Calculated properties

Task: estimate the harmonic transition-state theory on optB88-vdW//rev-vdW-DF2 result for the elementary step Al(C2H5)3Br* → Al(C2H5)2Br* + C2H5* on the Al-terminated D0₂₃-ZrAl3(110) slab (remark: the same calculation in rev-vdW-DF2 missed its lab check on barriers).
Answer: 200 °C forward rate constant, log10(k/s⁻¹) 9.2, 300 °C forward rate constant, log10(k/s⁻¹) 9.8, 400 °C forward rate constant, log10(k/s⁻¹) 10.2 and common logarithm of the rate constant of the back reaction in s⁻¹ per site, at 300 °C and unit coverages 4.8